Simulation summary

According to PET-OMat-S (machine-learned potential), CrCu<sub>3</sub> (space group Pm-3m) (remark: not the ground state) has a G<sub>VRH</sub> of 38.24 GPa, a VRH Young's modulus of 102.5 GPa, an elastic stiffness constant C<sub>11</sub> of 132.7 GPa, an elastic stiffness constant C<sub>12</sub> of 93.56 GPa, an elastic stiffness constant C<sub>44</sub> of 59.78 GPa and a ν<sub>H</sub> of 0.340.
At the PET-OMat-S (machine-learned potential) level, Au<sub>2</sub>HfSe<sub>3</sub> (space group C2/m) shows a G<sub>VRH</sub> of 9.10 GPa, a VRH Young's modulus of 24.35 GPa, a ν<sub>H</sub> of 0.338, an aggregate compressional wave velocity V<sub>P</sub> of 2.026 km s⁻¹, a polycrystalline shear wave velocity of 1.001 km s⁻¹ and a Debye temperature from elastic constants of 114.9 K.
According to PBEsol, Ca<sub>4</sub>NiS<sub>6</sub> (space group R-3c) has a G<sub>VRH</sub> of 24.44 GPa, a VRH Young's modulus of 63.37 GPa, an elastic stiffness constant C<sub>11</sub> of 87.02 GPa, an elastic stiffness constant C<sub>12</sub> of 40.21 GPa and an elastic stiffness constant C<sub>13</sub> of 28.89 GPa.
At the SevenNet-0 (machine-learned potential) level, Rb<sub>2</sub>NbVS<sub>4</sub> (space group P-6m2) shows a G<sub>VRH</sub> of 34.08 GPa, a VRH Young's modulus of 86.07 GPa, an elastic stiffness constant C<sub>11</sub> of 99.99 GPa, an elastic stiffness constant C<sub>12</sub> of 39.97 GPa, an elastic stiffness constant C<sub>13</sub> of 28.41 GPa and an elastic stiffness constant C<sub>33</sub> of 156.9 GPa.
According to PET-OMat-S (machine-learned potential), ZrV2S (space group Cmcm) (on the lattice of ZrTi2S) has a G<sub>VRH</sub> of 60.74 GPa, a VRH Young's modulus of 152.1 GPa, a ν<sub>H</sub> of 0.252, an aggregate compressional wave velocity V<sub>P</sub> of 5.679 km s⁻¹, a polycrystalline shear wave velocity of 3.269 km s⁻¹ and a Debye temperature from elastic constants of 425.0 K.
At the SevenNet-0 (machine-learned potential) level, Rb<sub>2</sub>SrF<sub>2</sub>I<sub>2</sub> (space group I4/mmm) (in the unit cell of Rb<sub>2</sub>CaF<sub>2</sub>I<sub>2</sub>) shows a G<sub>VRH</sub> of 11.03 GPa, a VRH Young's modulus of 28.44 GPa, an elastic stiffness constant C<sub>11</sub> of 57.87 GPa, an elastic stiffness constant C<sub>12</sub> of 24.50 GPa, an elastic stiffness constant C<sub>13</sub> of 9.54 GPa and an elastic stiffness constant C<sub>33</sub> of 24.64 GPa.
According to PET-OMAD-S (machine-learned potential), In<sub>7</sub>P<sub>6</sub>Sb (space group Cm) has a G<sub>VRH</sub> of 28.37 GPa, a VRH Young's modulus of 73.57 GPa, a ν<sub>H</sub> of 0.296, an empirically estimated Vickers hardness of 4.284 GPa, an aggregate compressional wave velocity V<sub>P</sub> of 4.443 km s⁻¹ and a polycrystalline shear wave velocity of 2.389 km s⁻¹.
At the r²SCAN level, K<sub>2</sub>ReF<sub>6</sub> (space group P-3m1) shows a G<sub>VRH</sub> of 17.48 GPa, a VRH Young's modulus of 45.08 GPa, an elastic stiffness constant C<sub>11</sub> of 64.07 GPa, an elastic stiffness constant C<sub>12</sub> of 24.71 GPa, an elastic stiffness constant C<sub>13</sub> of 23.98 GPa and an elastic stiffness constant C<sub>33</sub> of 50.21 GPa.
At the MACE-MPA-0 (machine-learned potential) level, Pt<sub>2</sub>Pd<sub>3</sub> (space group I4/mmm) shows a G<sub>VRH</sub> of 58.35 GPa, a VRH Young's modulus of 158.9 GPa, an elastic stiffness constant C<sub>11</sub> of 304.4 GPa, an elastic stiffness constant C<sub>12</sub> of 110.7 GPa, an elastic stiffness constant C<sub>13</sub> of 166.6 GPa and an elastic stiffness constant C<sub>33</sub> of 229.7 GPa.
At the HSEsol level, LuCr<sub>2</sub>AlO<sub>6</sub> (space group R3) shows a G<sub>VRH</sub> of 111.2 GPa, a VRH Young's modulus of 287.0 GPa, an elastic stiffness constant C<sub>11</sub> of 390.7 GPa, an elastic stiffness constant C<sub>12</sub> of 184.0 GPa, an elastic stiffness constant C<sub>13</sub> of 149.8 GPa and an elastic stiffness constant C<sub>33</sub> of 320.9 GPa.
At the HSE06 level, LuInO3 (space group R3c) shows a G<sub>VRH</sub> of 68.67 GPa, a VRH Young's modulus of 181.1 GPa, an elastic stiffness constant C<sub>11</sub> of 285.7 GPa, an elastic stiffness constant C<sub>12</sub> of 148.4 GPa, an elastic stiffness constant C<sub>13</sub> of 110.5 GPa and an elastic stiffness constant C<sub>33</sub> of 214.6 GPa.
At the PET-OMat-S (machine-learned potential) level, Hf<sub>3</sub>Zr<sub>3</sub>PtCu (space group R3) shows a G<sub>VRH</sub> of 34.34 GPa, a VRH Young's modulus of 93.64 GPa, an elastic stiffness constant C<sub>11</sub> of 157.8 GPa, an elastic stiffness constant C<sub>12</sub> of 82.78 GPa, an elastic stiffness constant C<sub>13</sub> of 101.4 GPa and an elastic stiffness constant C<sub>33</sub> of 142.6 GPa.
At the PBEsol level, Sr<sub>2</sub>IrO<sub>4</sub> (space group I4/mmm) (remark: doubtful) shows a G<sub>VRH</sub> of 63.39 GPa, a VRH Young's modulus of 166.8 GPa, an elastic stiffness constant C<sub>11</sub> of 260.8 GPa, an elastic stiffness constant C<sub>12</sub> of 145.1 GPa, an elastic stiffness constant C<sub>13</sub> of 67.84 GPa and an elastic stiffness constant C<sub>33</sub> of 277.4 GPa.
According to PBEsol, Cd<sub>3</sub>ZnSSe<sub>3</sub> (space group P3m1) has a G<sub>VRH</sub> of 16.37 GPa, a VRH Young's modulus of 44.68 GPa, an elastic stiffness constant C<sub>11</sub> of 73.85 GPa, an elastic stiffness constant C<sub>12</sub> of 44.34 GPa and an elastic stiffness constant C<sub>13</sub> of 40.81 GPa.
At the MACE-MPA-0 (machine-learned potential) level, ScInO<sub>3</sub> (space group R-3) shows a G<sub>VRH</sub> of 57.47 GPa, a VRH Young's modulus of 148.8 GPa, an elastic stiffness constant C<sub>11</sub> of 250.7 GPa, an elastic stiffness constant C<sub>12</sub> of 105.5 GPa, an elastic stiffness constant C<sub>13</sub> of 65.32 GPa and an elastic stiffness constant C<sub>33</sub> of 157.0 GPa.
According to CHGNet 0.3.0 (machine-learned potential), YbI<sub>2</sub> (space group Pnma) has a G<sub>VRH</sub> of 5.39 GPa, a VRH Young's modulus of 14.19 GPa, a ν<sub>H</sub> of 0.318, an aggregate compressional wave velocity V<sub>P</sub> of 1.835 km s⁻¹, a polycrystalline shear wave velocity of 0.949 km s⁻¹ and a Debye temperature from elastic constants of 92.86 K.
According to MACE-MPA-0 (machine-learned potential), CoNi<sub>3</sub>Se<sub>4</sub> (space group P-43m) has a G<sub>VRH</sub> of 18.83 GPa, a VRH Young's modulus of 48.64 GPa, an elastic stiffness constant C<sub>11</sub> of 61.01 GPa, an elastic stiffness constant C<sub>12</sub> of 27.76 GPa, an elastic stiffness constant C<sub>44</sub> of 20.47 GPa and a ν<sub>H</sub> of 0.291.
According to r²SCAN, MnZnF4 (space group P-1) (remark: not the ground state) has a G<sub>VRH</sub> of 29.57 GPa, a VRH Young's modulus of 80.38 GPa, a highest spin moment of any atom of 4.408 Bohr magnetons, a ν<sub>H</sub> of 0.359, an aggregate compressional wave velocity V<sub>P</sub> of 5.462 km s⁻¹ and a polycrystalline shear wave velocity of 2.561 km s⁻¹.
According to PET-OMat-S (machine-learned potential), SnPtS<sub>4</sub> (space group Pma2) has a G<sub>VRH</sub> of 27.06 GPa, a VRH Young's modulus of 67.08 GPa, a Γ-point frequency of the computational cell's topmost phonon branch of 339.7 cm-1, a total energy with respect to the Imma-ordered phase of -3.976 meV per atom, a ν<sub>H</sub> of 0.239 and an aggregate compressional wave velocity V<sub>P</sub> of 3.836 km s⁻¹.
According to MACE-MPA-0 (machine-learned potential), KV2S2O (space group P4/mmm) has a G<sub>VRH</sub> of 14.51 GPa, a VRH Young's modulus of 39.44 GPa, a Γ-point frequency of the computational cell's topmost phonon branch of 456.5 cm-1 and a ν<sub>H</sub> of 0.359.
At the PET-OMat-S (machine-learned potential) level, LiBSe<sub>2</sub> (space group I-42d) shows a G<sub>VRH</sub> of 25.73 GPa, a VRH Young's modulus of 66.43 GPa, an elastic stiffness constant C<sub>11</sub> of 96.97 GPa, an elastic stiffness constant C<sub>12</sub> of 25.41 GPa, an elastic stiffness constant C<sub>13</sub> of 43.52 GPa and an elastic stiffness constant C<sub>33</sub> of 62.09 GPa.
At the MACE-MPA-0 (machine-learned potential) level, Lu<sub>6</sub>TaO<sub>12</sub> (space group R-3) shows a G<sub>VRH</sub> of 69.43 GPa, a VRH Young's modulus of 181.3 GPa, an elastic stiffness constant C<sub>11</sub> of 243.0 GPa, an elastic stiffness constant C<sub>12</sub> of 114.6 GPa, an elastic stiffness constant C<sub>13</sub> of 99.98 GPa and an elastic stiffness constant C<sub>33</sub> of 288.6 GPa.
At the PET-OMAD-S (machine-learned potential) level, K<sub>4</sub>LiCuAsP (space group Cm) shows a G<sub>VRH</sub> of 12.03 GPa, a VRH Young's modulus of 29.91 GPa, a ν<sub>H</sub> of 0.243, an aggregate compressional wave velocity V<sub>P</sub> of 3.740 km s⁻¹, a polycrystalline shear wave velocity of 2.180 km s⁻¹ and a Debye temperature from elastic constants of 239.2 K.
According to SevenNet-0 (machine-learned potential), MgSnBr<sub>6</sub> (space group R-3) has a G<sub>VRH</sub> of 11.56 GPa, a VRH Young's modulus of 28.85 GPa, an elastic stiffness constant C<sub>11</sub> of 31.01 GPa, an elastic stiffness constant C<sub>12</sub> of 8.67 GPa, an elastic stiffness constant C<sub>13</sub> of 13.35 GPa and an elastic stiffness constant C<sub>33</sub> of 42.27 GPa.